Task: estimate the DLPNO-CCSD(T)/CBS//B3LYP-D4 plus ωB97M-V/SMD solvation result for the aqueous oxidation of the Si-Si bond of Si(SiH3)(OH)2-SiH3 (a cluster model of silicon) by Cl2 (3 further explicit waters, etchant at 1 mol/L, one-step oxidation) (remark: this method missed its lab check; the change with temperature is unreliable).
Answer: log10 of the pseudo-first-order Eyring rate constant per bond in s⁻¹ at 80 °C and 1 mol/L etchant 0.9

Task: estimate the LC-ωPBE-D3(BJ)/SMD//B3LYP-D4 result for H₃O⁺-mediated Si–N hydrolysis in the SiN_x cluster model SiF₃-N(SiH₃)₂ in aqueous acid (2 extra explicit H2O, [etchant] = 1 M, associative pathway) (remark: this method missed its lab check; the change with temperature is unreliable; ωB97M-V's Si-N barriers are far below those from measured etch rates).
Answer: log10 of the pseudo-first-order Eyring rate constant per bond in s⁻¹ at 80 °C and 1 mol/L etchant 0.8 and log10 of the pseudo-first-order Eyring rate constant per bond in s⁻¹ at 160 °C and 1 mol/L etchant 1.1

Q: What does r2SCAN-D4/SMD//B3LYP-D4 give for H₃O⁺-mediated Al–N bond hydrolysis in AlCl₂(H₂O)–NH₂ (AlN cluster model) in aqueous solution (3 more waters included explicitly, 1 mol dm⁻³ etchant, proceeds by hydrolysis) (remark: this method missed its lab check; the change with temperature is unreliable; the metal has fewer neighbors than in many solids, so may react far more easily than its film; the metal may hold too few waters; ωB97M-V's barriers on metals are below measured ones)?
A: The log10 of the pseudo-first-order Eyring rate constant per bond in s⁻¹ at 80 °C and 1 mol/L etchant is 4.4 and the log10 of the pseudo-first-order Eyring rate constant per bond in s⁻¹ at 160 °C and 1 mol/L etchant is 5.0.

Task: estimate the r2SCAN-D4/SMD//B3LYP-D4 result for NH₃-assisted hydrolysis of the Si–N bond in the silicon nitride cluster model Si(NH₂)(OH)₂-N(SiH₃)₂ in aqueous solution (3 extra explicit H2O, [etchant] = 1 M, associative pathway) (remark: this method missed its lab check; the change with temperature is unreliable; ωB97M-V's Si-N barriers are far below those from measured etch rates).
Answer: log10 of the pseudo-first-order Eyring rate constant per bond in s⁻¹ at 80 °C and 1 mol/L etchant 3.9